Calculated properties

| Formula | System | Functional | Remark | Distance from Al to its nearest bonded O neighbour [Å] | Longest Al–O bond length [Å] | Al–O bond length to the adsorbate [Å] |
|---|---|---|---|---|---|---|
| am-Al2O3 with a surface OH concentration of 7.2 per nm² | surface Al atom (bonded to 4 O, and to O of the adsorbate; 2.4 Å below the adsorbate-free surface's top heavy atom) beside reacted atomic O (turned into HO2 (with OH from the slab, on Al)), areal coverage of 0.90 per square nanometer | r²SCAN+rVV10 | one small patch, and a learned potential made the glass; the surface is metastable, as it has a lower form; other products may be lower | 1.86 | 1.95 | 1.83 |